Simulation summary

Q: What does r2SCAN give for triclinic K2GeH2 (P-1, triclinic)?
A: The incompressibility is 7 GPa.